Computed values

- zinc blende SiGe, Sn–H complex (Sn_Ge–Hᵢ), an ordered alloy, charge -1, C3v symmetry, local vibrational mode: the 3rd highest of 4, mostly of atoms other than the defect's H, degenerate: RPBE at r²SCAN's lattice (remark: the cell may be too small) ω_harm (64-site cell, 1 k-point) 422 cm⁻¹
- adsorbed Ir(CH₂CHCH₂)(CH₂CCH₂) on the Si-terminated (011) facet of IrSi (axes chosen so that b < a < c): rev-vdW-DF2 shortest Ir–Si bond length between adsorbate and surface 2.40 Å, d_min(Ir_ads-Ir_surf) 2.72 Å, shortest C–Si bond length between adsorbate and surface 1.91 Å, shortest C–Ir bond length between adsorbate and surface 2.16 Å, longest intra-adsorbate Ir-C bond length 2.19 Å, longest C–C bond in the adsorbed species 1.53 Å
- low-density non-crystalline InGaZnO₄ (mass density 5.53 g/cm³), Ga atom (bonded to 4 O; 3.67 Å from the defect) at interstitial H (charge +1; as a hydroxyl; nearest metals Zn at 2.3 Å, Ga at 2.5 Å, In at 2.6 Å, Zn at 2.8 Å and In at 2.9 Å): r2SCAN meta-GGA (remark: not checked against measurements; a learned potential made the glass; without the cell's charged background, about 0.2 eV higher per unit of positive charge; with the core hole its sign may differ) Ga 1s BE shift (initial state only) vs. mean Ga BE of the defect-free film 0.08 eV, Ga 1s binding energy shift without final-state effects, relative to the same atom in the absence of the defect 0.06 eV
- reaction dmap* + HI* → Hdmap* + I* on Ni(111), Hdmap: 1-dimethylamino-2-propanol, dmap: 1-dimethylamino-2-propoxide: harmonic transition-state theory on rev-vdW-DF2 (remark: this method missed its lab check on barriers; the path may rise further; only an estimate, as no saddle converged) common logarithm of the rate constant of the forward reaction in s⁻¹ per site, at 200 °C and unit coverages 6.7, common logarithm of the rate constant of the forward reaction in s⁻¹ per site, at 300 °C and unit coverages 7.8, common logarithm of the rate constant of the forward reaction in s⁻¹ per site, at 400 °C and unit coverages 8.5, log10 of the reverse rate constant in s⁻¹ at 300 °C, per site at unit coverages -1.9
- gaseous Cu(hfac), name: (hexafluoroacetylacetonato)copper: PBE0-D3(BJ)//ωB97X-D3(BJ) (remark: not checked against measurements; the double hybrid and the other functionals disagree) VIE 9.04 eV, adiabatic ionization potential 8.64 eV
- hydroxylated monoclinic HfO2(001), with 7.6 bridging OH per nm², band of the bend of OH bonded to two Hf (the 2nd highest in wavenumber of 5 such; one mode per cell) at the reacting site after the step O-H* + HfCl4 → O-HfCl3* + HCl, 1.1 nm² cell: DFT (PBEsol) (remark: not checked against measurements; the product may have lower forms; rough, from few k-points) IIR per cell (in-plane, x + y) 200 km/mol
- the gas-phase ligand exchange Ru(EtCp)(dmpd) + AlH3 → RuH(dmpd) + AlH2(EtCp), dmpd: 2,4-dimethylpentadienyl: PBE0-D3(BJ)//ωB97X-D3(BJ) (remark: not checked against measurements; one step's saddle wasn't found in DFT) ΔHTS (298 K, singlet, step 1 of 2, vs. separated reactants) 34.3 kJ/mol
- interstitial H at the coincidence interface of B20 CoSi(001) with bcc Ta(110), one solute atom per 1.15 nm², matched at 6:15 surface cells, rotated by 1°, Ta strained by 2.7% and -3.2%: r2SCAN meta-GGA (remark: not checked against measurements; an idealized interface, with no sites tried inside the Ta; the host has moments that may be an artifact; the interface was relaxed in a higher electronic state; the conductor would break within itself first) free-surface segregation energy from an interstitial site in bulk CoSi (negative if bound) (solute on the Ta fracture surface) -1.98 eV
- α-cristobalite SiO2(101) with 4.9 single silanols per nm², surface O atom (bonded to Si, and to Hf of the adsorbate; 0.3 Å below the adsorbate-free surface's top heavy atom) beside the adsorbed product of the step O-HfCl3* + HCOOH → O-HfCl2(O2CH)* + HCl (earlier: HfCl4 binds at O-H and loses Cl as HCl), coverage 0.61 per nm²: PBEsol ΔSCF on r²SCAN+rVV10 geometries (remark: its lab check passed, but had no case like this; the product may have lower forms) BE(O 1s) relative to E_vac of the surface prior to adsorption (single-line experimental calibration) 537.20 eV, O 1s binding energy shift relative to the substrate peak -0.74 eV
- gas-phase reaction [Al(SMe)3]2 → 2 Al(SMe)3: ωB97M-V//PBE0-D3(BJ) (remark: not checked against measurements) dissociation enthalpy at 298 K 171.8 kJ/mol, G(products) − G(reactants) at 298 K and 1 bar 108 kJ/mol, G(products) − G(reactants) at 500 K and 1 bar 68 kJ/mol, G(products) − G(reactants) at 700 K and 1 bar 30 kJ/mol
- N on O's site in a stack of amorphous HfO2 and amorphous SiO2 between TiN(001) electrodes with 1.7 more O per nm², 2.0 Å from the electrode's outer plane at interface 1 (with the amorphous HfO2), at a site bonded to 2 Hf + 1 Ti, 8.6×10¹³ per cm²: LAK (remark: one site in one model; only its sign was checked against measurements) ΔΦe, positive for increasing effective work function 0.05 eV
- Si₃H₈* → SiH₃SiH₂* + SiH₃* on Co/Si-terminated CoSi₂(110): rev-vdW-DF2 (remark: this method missed its lab check; a lower path, on which other bonds change too, may exist; it probably has a faster way to split; only an estimate, as no saddle converged; a reactant or product has no intact minimum) energy of the activated complex relative to the reactant in the gas phase -0.30 eV
- γ-VH₂ in Fm3̄m, #225: RPBE//rev-vdW-DF2 (remark: not checked against measurements) Gibbs energy of formation, harmonic approximation, 200 °C, H₂ pressure 1 bar, from solid V 0.151 eV/atom, Gibbs energy of formation, harmonic approximation, 300 °C, H₂ pressure 1 bar, from solid V 0.201 eV/atom, Gibbs energy of formation, harmonic approximation, 400 °C, H₂ pressure 1 bar, from solid V 0.252 eV/atom
- rutile TiO2 with 1 La for Ti and 1 F for O in 8 formula units, lowest arrangement found, stress-free, space group P1, the ideal rutile cell's axes a ≤ b: r²SCAN+rVV10 (remark: not checked against measurements; the rutile cell is partly reconstructed; undoped rutile TiO2 comes out much too soft; includes local shifts around the defects) average polar displacement of Ti along a 0.037 Å, b component of the average Ti polar displacement 0.036 Å, average polar displacement of Ti along c 0.001 Å
- CH3CHO adsorbed on Rh(111): rev-vdW-DF2 (remark: this method missed its lab check; some starts fell apart, so it may be short-lived) adsorption energy E_ads (negative = bound) -1.00 eV, formation energy referenced to gas-phase CH₄, H₂O and H₂ 1.55 eV
- amorphous phase of Na₂Si₂O₅, reaction Si-O + H2O → Si-OH + H-O of one molecule with one Si-O bond, at one 1.58 Å bond picked as typical, with the attacked Si bonded to 4 O, and the leaving O to 1 Si and 3 Na at angles of 92°, 108° and 132° to the bond, in the product: r²SCAN+rVV10 (remark: a learned potential made the glass; other bonds change too; the attacked bond doesn't fully break) Bader effective charge of the Si being attacked 3.25 e, QTAIM charge of the leaving O atom -1.46 e, partial charge (Bader) on the molecule's O -1.46 e, AIM charge on the hydrogen atom being transferred 0.62 e